Calculated properties

crystal & symmetry & case & theory & remark & result \\
\hline
tetragonal Hf$_4$Au$_2$AlIn & P4/nmm & 2 + 2 superlattice & SOGGA & - & near-Fermi-level density of states (DOS, window half-width ≈ 0.4 eV) 0.796 states/eV per atom \\
orthorhombic MoPt$_2$ & Immm & - & LDA & - & near-Fermi-level density of states (DOS, window half-width ≈ 0.4 eV) 0.597 states/eV per atom \\
hexagonal SrNiCuGe & P6$_3$mc & - & AM05 & - & near-Fermi-level density of states (DOS, window half-width ≈ 0.4 eV) 0.490 states/eV per atom \\
orthorhombic Ir$_2$GaGe & Pmc2$_1$ & 1 + 1 superlattice & MS-B86bl & - & near-Fermi-level density of states (DOS, window half-width ≈ 0.4 eV) 0.324 states/eV per atom \\
trigonal Hf$_2$NiCu$_3$AlGa & P3m1 & 3 + 3 superlattice & r²SCAN & - & near-Fermi-level density of states (DOS, window half-width ≈ 0.4 eV) 0.404 states/eV per atom \\
IrFe2Co2Ni & P2 & 1 + 1 superlattice & LDA & - & near-Fermi-level density of states (DOS, window half-width ≈ 0.4 eV) 1.460 states/eV per atom; spin polarization P close to the Fermi level 1.22 %; largest on-site spin moment 2.315 μB \\
AlB2-type NbB2 & P6/mmm & - & WC & - & near-Fermi-level density of states (DOS, window half-width ≈ 0.4 eV) 0.342 states/eV per atom \\
orthorhombic ZrSn & Cmcm & - & HSE06 & - & near-Fermi-level density of states (DOS, window half-width ≈ 0.4 eV) 0.379 states/eV per atom \\
tetragonal Zr$_4$MnFe$_3$ & P4/mmm & - & BEEF-vdW & doubtful: the average over energy may be far from the value at the Fermi level itself, and can even change the other way & near-Fermi-level density of states (DOS, window half-width ≈ 0.4 eV) 0.709 states/eV per atom \\
orthorhombic W$_4$B$_3$C$_3$ & Amm2 & 1 + 1 superlattice & PBEsol & doubtful: the cells may differ in a second way, such as a distortion that only some of them made, so their differences needn't come from the stated change & near-Fermi-level density of states (DOS, window half-width ≈ 0.4 eV) 0.368 states/eV per atom \\
Sc4Ru2LiCu & P4/mmm & 1 + 1 superlattice & PBEsol & - & near-Fermi-level density of states (DOS, window half-width ≈ 0.4 eV) 0.586 states/eV per atom; arithmetic mean of the Voigt and Reuss shear moduli 41.56 GPa; Hill-averaged Young's modulus 110.7 GPa; isotropic Poisson ratio (VRH) 0.332; longitudinal sound velocity v$_l$ (polycrystalline) 5.376 km s⁻¹; aggregate shear-wave velocity V$_S$ 2.699 km s⁻¹ \\
ZnCrN2 & P63mc & - & SOGGA & - & near-Fermi-level density of states (DOS, window half-width ≈ 0.4 eV) 0.106 states/eV per atom \\
VCrPt2 & P4/mmm & 1 + 1 superlattice & optB86b-vdW & - & near-Fermi-level density of states (DOS, window half-width ≈ 0.4 eV) 1.072 states/eV per atom; spin polarization P close to the Fermi level 15.44 %; largest on-site spin moment 0.590 μB \\
orthorhombic MoPtPd & Imm2 & - & WC & - & near-Fermi-level density of states (DOS, window half-width ≈ 0.4 eV) 0.639 states/eV per atom \\
tetragonal Y$_4$AgAuMg$_2$ & P4/nmm & 2 + 2 superlattice & r²SCAN & - & near-Fermi-level density of states (DOS, window half-width ≈ 0.4 eV) 0.819 states/eV per atom \\
BiInAs2 & R3m, no. 160 & - & HSE06 & - & near-Fermi-level density of states (DOS, window half-width ≈ 0.4 eV) 0.373 states/eV per atom \\